Calculated properties

Formula, Symmetry, System, Method, Result
tetragonal TaCu2LiSe4, P-42m, "Cl_Se, 1-in-16 replacement", r2SCAN, energy of substitution 0.91 eV
tetragonal Rh3W, I4/mmm, "(100) surface plane, thickness t = 9.5 Å", r2SCAN, mean distance to the closest neighbouring atom 2.596 Å; film thickness (nucleus to nucleus) 7.735 Å; shortest interatomic distance 2.549 Å
tetragonal InAuAgBSe4, I-4, -, r2SCAN, mass density 6.657 g cm⁻³; mean distance to the closest neighbouring atom 2.289 Å; a 5.899 Å; lattice constant c 10.70 Å; average nearest-neighbor distance around Ag (CN = 4) 2.695 Å; average nearest-neighbor distance around Au (CN = 4) 2.595 Å
tetragonal Al8CuPtIr2, P422, -, PBEsol, density of electronic states g(E) within roughly 0.4 eV on either side of the Fermi level 0.420 states/eV per atom